Computed values

r²SCAN run on Ta₄W₃Mn (P4/mmm) finished: mean Bader effective charge QB of Ta = 0.70 e, mean Bader effective charge QB of W = -0.72 e, mean Bader effective charge QB of Mn = -0.64 e